{"compound": "KSnAs(0001) surface", "space_group": "P6₃mc, no. 186", "method": "r²SCAN+rVV10", "γ_surf [J/m²]": 0.5}
{"compound": "cubic HgTe(210) surface", "space_group": "F-43m, no. 216", "method": "r²SCAN+rVV10", "γ_surf [J/m²]": 0.3}
{"compound": "Pb₈Sn₇TaTe₁₆(010) surface", "space_group": "Cm, no. 8", "method": "r²SCAN+rVV10", "γ_surf [J/m²]": 0.4}
{"compound": "P", "space_group": "C2/m", "system": "(110) surface", "method": "r²SCAN+rVV10", "γ_surf [J/m²]": 0.1}